With r2SCAN-D4//ωB97X-D3(BJ), we obtain for the gas-phase reaction H2O + cyclo[OSiH2OSiH2OSiH2] → HOSiH2OSiH2OSiH2OH (second reactant: a molecular model of a siloxane ring of three Si; surface modeled: silica) (remark: not checked against measurements) a ΔH_rxn at 298 K of -24.0 kJ/mol.
Calculations on the gas-phase oxidative addition Ru(chd)(CO)2 + HI → RuH(chd)I(CO)2 (chd: 1,3-cyclohexadiene) with r2SCAN-D4//ωB97X-D3(BJ) (remark: the same calculation in ωB97M-V missed its lab check on transition metals' reaction enthalpies; a species has a lower, rearranged form; the path may end in a higher isomer of the product) yield a ΔH_rxn at 298 K of -137.5 kJ/mol.
With PW6B95-D3(BJ)//ωB97X-D3(BJ), we obtain for the formation of RhH(SiHCl2)Cl(CO) from RhCl(CO) and SiH2Cl2 by gas-phase oxidative addition (remark: the same calculation in ωB97M-V missed its lab check on transition metals' reaction enthalpies) a ΔH_rxn at 298 K of -179.7 kJ/mol.
With r2SCAN-D4//PBE0-D3(BJ), we obtain for the gas-phase reaction MoOI4 → MoOI3 + I (remark: not checked against measurements) an enthalpy of reaction at 298 K of 87.6 kJ/mol.
With PW6B95-D3(BJ)//ωB97X-D3(BJ), we obtain for the gas-phase reaction Hf(N(CH3)2)3Cp + SiH(NH2)3 → HfH(N(CH3)2)2Cp + Si(NH2)3(N(CH3)2) (second reactant: a molecular model of a hydride on nitride; surface modeled: silicon nitride) (remark: not checked against measurements) a ΔH_rxn at 298 K of 18.2 kJ/mol.
With ωB97M-V//ωB97X-D3(BJ), we obtain for the gas-phase protolysis NiCp2 + N2H4 → Ni(NH2NH)Cp + CpH (remark: this method missed its lab check on transition metals' reaction enthalpies) a ΔH_rxn at 298 K of 104.9 kJ/mol, a Gibbs free energy change for the reaction at 100 °C and 1 bar of 98.9 kJ/mol, a Gibbs free energy change for the reaction at 200 °C and 1 bar of 97.3 kJ/mol, a Gibbs free energy change for the reaction at 300 °C and 1 bar of 95.7 kJ/mol and a Gibbs free energy change for the reaction at 400 °C and 1 bar of 94.1 kJ/mol.
Calculations on the exchange of ligands between RuOF4(g) and SiH3N(CH3)2(g) producing RuO(N(CH3)2)F3(g) and SiH3F(g) with PBE0-D3(BJ)//ωB97X-D3(BJ) (remark: not checked against measurements) yield a ΔH_rxn at 298 K of -184.4 kJ/mol.
With ωB97M-V//ωB97X-D3(BJ), we obtain for the protolytic elimination of HCl from NiCl2 + N2H4 to form Ni(NH2NH)Cl in the gas phase (remark: this method missed its lab check on transition metals' reaction enthalpies; a ground state's spin is unsure) a ΔH_rxn at 298 K of 49.9 kJ/mol, a Gibbs free energy change for the reaction at 100 °C and 1 bar of 46.4 kJ/mol, a Gibbs free energy change for the reaction at 200 °C and 1 bar of 45.0 kJ/mol, a Gibbs free energy change for the reaction at 300 °C and 1 bar of 43.4 kJ/mol and a Gibbs free energy change for the reaction at 400 °C and 1 bar of 41.7 kJ/mol.
Calculations on the gas-phase reaction WOCl2 → WOCl + Cl with ωB97M-V//PBE0-D3(BJ) (remark: a ground state's spin is unsure) yield an enthalpy of reaction at 298 K of 451.6 kJ/mol.
Calculations on the gas-phase reaction BH2(tBu) → BH + isobutane with ωB97M(2)//PBE0-D3(BJ) (remark: not checked against measurements) yield an enthalpy of reaction at 298 K of 349.5 kJ/mol.
Calculations on the gas-phase reaction cyclo[C(CH2CH3)CH2CH2CH2CH2CH] → cyclo[C(CH2)CH2CH2CH2CH2CH] + CH3 with ωB97M-V//PBE0-D3(BJ) yield an enthalpy of reaction at 298 K of 317.3 kJ/mol.
Calculations on the gas-phase reaction Al(dmap)Cl2 → Al(dmap)Cl + Cl (dmap: 1-dimethylamino-2-propoxide) with r2SCAN-D4//PBE0-D3(BJ) (remark: not checked against measurements) yield an enthalpy of reaction at 298 K of 516.7 kJ/mol.
With ωB97M-V//PBE0-D3(BJ), we obtain for the gas-phase reaction SiH3Cl → SiH2 + HCl an enthalpy of reaction at 298 K of 309.1 kJ/mol, a ΔG (298 K, 1 bar) of 266 kJ/mol, a ΔG (500 K, 1 bar) of 237 kJ/mol and a ΔG (700 K, 1 bar) of 208 kJ/mol.
With PW6B95-D3(BJ)//ωB97X-D3(BJ) (ωB97X-V for some structures), we obtain for the gas-phase reaction Ru(cymene) + Si(OH)4 → RuH(OSi(OH)3)(cymene) (second reactant: a molecular model of a silanol, in a model with no Si-H; surface modeled: silica; cymene: p-cymene) (remark: not checked against measurements) a ΔH_rxn at 298 K of -180.1 kJ/mol.
Calculations on the gas-phase reaction TaCp(CO)4 → TaCp(CO)3 + CO with optB88-vdW//PBE0-D3(BJ) (remark: not checked against measurements; a ground state's spin is unsure) yield an enthalpy of reaction at 298 K of 225.6 kJ/mol.
With r2SCAN-D4//PBE0-D3(BJ), we obtain for the gas-phase reaction SnH3(NEtMe) → SnH4 + MeN=CHMe (remark: not checked against measurements) an enthalpy of reaction at 298 K of 57.4 kJ/mol.
With rev-vdW-DF2//PBE0-D3(BJ), we obtain for the gas-phase reaction Zn(C2H5)(hfac) → Zn(C2H5) + hfac (hfac: hexafluoroacetylacetonate) (remark: not checked against measurements) an enthalpy of reaction at 298 K of 404.8 kJ/mol.
Calculations on the gas-phase protolysis Pt(acac)2 + HI → Pt(acac)I + Hacac (Hacac: acetylacetone (enol), acac: acetylacetonate) with r2SCAN-D4//ωB97X-D3(BJ) (remark: the same calculation in ωB97M-V missed its lab check on transition metals' reaction enthalpies) yield a ΔH_rxn at 298 K of 95.0 kJ/mol.
With ωB97M-V//PBE0-D3(BJ), we obtain for the gas-phase reaction Sb(vinyl)3 → SbH(vinyl)2 + C2H2 (remark: not checked against measurements) an enthalpy of reaction at 298 K of 158.3 kJ/mol, a ΔG (298 K, 1 bar) of 115 kJ/mol, a ΔG (500 K, 1 bar) of 84 kJ/mol and a ΔG (700 K, 1 bar) of 53 kJ/mol.
With ωB97M-V//ωB97X-D3(BJ), we obtain for the gas-phase ligand-exchange reaction WO2Cl2 + AlI3 → WO2ClI + AlClI2 (remark: not checked against measurements) a ΔH_rxn at 298 K of -5.0 kJ/mol, a Gibbs free energy change for the reaction at 100 °C and 1 bar of -11.4 kJ/mol, a Gibbs free energy change for the reaction at 200 °C and 1 bar of -13.3 kJ/mol, a Gibbs free energy change for the reaction at 300 °C and 1 bar of -15.1 kJ/mol and a Gibbs free energy change for the reaction at 400 °C and 1 bar of -17.0 kJ/mol.
With CCSD(T)//PBE0-D3(BJ), we obtain for the gas-phase reaction Al(N(CH3)2)2I → AlH(N(CH3)2)I + CH3NCH2 (remark: not checked against measurements) an enthalpy of reaction at 298 K of 165.1 kJ/mol.
With ωB97M(2)//PBE0-D3(BJ), we obtain for the gas-phase reaction SiH3(NsBu2) → SiH2 + HNsBu2 (remark: not checked against measurements) an enthalpy of reaction at 298 K of 265.3 kJ/mol.
With rev-vdW-DF2//PBE0-D3(BJ), we obtain for the gas-phase reaction (CH3)2NNH2 → N(CH3)2 + NH2 (remark: not checked against measurements) an enthalpy of reaction at 298 K of 262.6 kJ/mol.
Calculations on the gas-phase reaction CH3C(NH)NH2 → CH3CN + NH3 with optB88-vdW//PBE0-D3(BJ) (remark: not checked against measurements) yield an enthalpy of reaction at 298 K of 40.0 kJ/mol.